First-principles data

[r2SCAN] MnFe7N2 in I4/mmm (remark: not the ground state): min. optical phonon freq. at Γ (imag. as negative) = 44.62 cm^-1
[PBEsol] MgHfPd2 in P4/mmm: a = 3.259 Å, c-axis lattice parameter = 6.438 Å, D_calc = 10.10 g/cm³, average nearest-neighbour interatomic distance = 2.796 Å
[r2SCAN] TaNb2RuN4 in P3m1: D_calc = 10.10 g/cm³, average nearest-neighbour interatomic distance = 2.171 Å, a = 2.951 Å, c-axis lattice parameter = 11.42 Å, average nearest-neighbor distance at the 6-coordinate Ru site = 2.319 Å
[SevenNet-0 (machine-learned potential)] SrZnIn2Sn in I4mm: atomic volume = 27.5 A^3/atom
[TM] InGaAl3P5 in Imm2: heat of formation = -0.41 eV/atom
[DD-r²SCANH] CuIn5S4Se4 in P-42m: calculated bandgap energy = 1.33 eV [expt.: CuIn5S4Se4 (phase not stated): band gap = 1.3 eV (film, spray pyrolysis)]
[r2SCAN] Re2CoSn3 in Cmmm, on the lattice of Mn2CoSn3 (remark: doubtful: the cells may be in different spin or electronic states, so their differences needn't come from the stated change): min. optical phonon freq. at Γ (imag. as negative) = -44.60 cm^-1
[HSE06] Zr3Pt2 in P-3m1: min. optical phonon freq. at Γ (imag. as negative) = 65.46 cm^-1
[r2SCAN] TaCuGaAl in Pmmm: heat of formation = -0.25 eV/atom
[r2SCAN] Zn3SbI3 in Pm: static k value = 9.3
[r²SCAN-L] TiNi4 in I4/m: atomic volume = 11.5 A^3/atom
[SCAN] BaSr2CdTe4 in Cmmm: heat of formation = -1.51 eV/atom
[SevenNet-0 (machine-learned potential)] MoRu3Co2 in P-6m2: atomic volume = 13.4 A^3/atom
[optB86b-vdW] ZnSc2GeN4 in Pm (remark: doubtful): hole effective mass mh* harmonically averaged over directions = 2.383 mₑ
[BLYP] NiPd3Ag in C2/c (remark: doubtful: it includes the strain energy of another functional's geometry): mixing energy relative to Pd4Ag and Ni4Ag in the Immm structure = 9.819 meV atom⁻¹
[TASK] CsLuTeSe in R3m (remark: doubtful): hole effective mass mh* harmonically averaged over directions = 0.506 mₑ